DFT results

We ran hybrid DFT (HSE06) on RbMg₄Bi₃ (P4/mmm, No. 123) and found that its calculated widest gap near the Fermi level is 1.020 eV and its calculated gap between filled and empty levels is 1.020 eV.

We ran DD-r²SCANH on Y substituting for Sc (site 1 of 2) in Sc2GaAl3N6 (P4mm) (1 in 8) and found that its calculated widest gap near the Fermi level is 2.116 eV and its calculated gap between filled and empty levels is 2.116 eV.

When Sn substituting for Bi (SnBi) (7-fold site) in Bi₂OSF₂ (Pmc2₁, No. 26) (1 in 8) is calculated with RS-DDH (remark: doubtful), the calculated widest gap near the Fermi level is 1.557 eV.

When Cl substituting for O (ClO) (5-fold site) in Sr₂MgTeO₆ (C2/m, No. 12) (1 in 24) is calculated with hybrid DFT (HSE06), the calculated widest gap near the Fermi level is 2.360 eV, the calculated gap between filled and empty levels is 1.042 eV, the net spin moment of the cell is 1 μB and the largest spin moment on one atom is 0.151 μB.